gas-phase abstraction Cu(P(CH3)3)(acac) + CH3 → Cu(P(CH2)(CH3)2)(acac) + CH4, acac: acetylacetonate | ωB97X-D3(BJ) | Hirshfeld charge on the Cu in the first product: 0.46 e | C-H distance (new bond in the second product): 1.10 Å | C-H Mayer bond order (new bond in the second product): 1.00 | Hirshfeld charge on the C in the second product: -0.17 e